Computed values

| formula | space group | case | functional | volume [Å³ per atom] |
|---|---|---|---|---|
| rhombohedral Y$_2$Co$_3$Al | No. 166 | - | DFT (PBEsol) | 15.4 |
| chalcopyrite CuBS$_2$ | - | [110] axis strained uniaxially by -1% | PET-OMat-S (machine-learned potential) | 14.1 |